Task: estimate the r2SCAN+rVV10 result for Ba2(OH)3I (space group #189).
Answer: rigidity modulus 15 GPa and elastic modulus (E) 40.7 GPa

Q: What does r²SCAN give for Ni2Ga3 (space group P-3m1)?
A: The rigidity modulus is 77 GPa and the elastic modulus (E) is 196 GPa.